Simulation summary

Task: estimate the r2SCAN result for Ti$_7$Se$_{12}$ (P-1).
Answer: magnetic moment 0.0 μ_B/atom